Computed values

- Cd4SSe3 (space group Pmm2): LDA enthalpy of formation -0.57 eV per atom
- Sb2SeSI2 (space group Pmc2_1, #26): LDA (remark: doubtful: it includes the strain energy of another functional's geometry) enthalpy of formation -0.67 eV per atom
- FeTi2S2Se2 (space group C2/m, #12): PET-OMat-S (machine-learned potential) enthalpy of formation -1.01 eV per atom
- InGaSSe (space group P6_3mc, #186), 2D form, 1L: rev-vdW-DF2 enthalpy of formation -0.52 eV per atom
- Sn3Ge3SeS2Te3 (space group Cm): LDA enthalpy of formation -0.34 eV per atom
- Si3HfO8 (space group Pmmm, #47): PBE (remark: doubtful: it includes the strain energy of another functional's geometry) enthalpy of formation -2.65 eV per atom
- InGaPAs (space group Cm): PBE (remark: doubtful: it includes the strain energy of another functional's geometry) enthalpy of formation -0.26 eV per atom
- B2Te5 (space group I4/m, #87): revPBE (remark: doubtful: it includes the strain energy of another functional's geometry) enthalpy of formation 0.18 eV per atom
- K2Na5AgSe4 (space group Cm, #8): PBE enthalpy of formation -0.94 eV per atom
- ZrO2 (space group Pca21): LDA (remark: doubtful: it includes the strain energy of another functional's geometry) enthalpy of formation -3.88 eV per atom [experiment: ZrO2 (phase not stated): formation enthalpy = -1095 kJ/mol (298 K)]
- YSc2AlN4 (space group I-4m2, #119): r2SCAN (remark: doubtful: it includes the strain energy of another functional's geometry) enthalpy of formation -1.74 eV per atom
- ScInN2 (space group P2/m, #10): PBEsol enthalpy of formation -0.94 eV per atom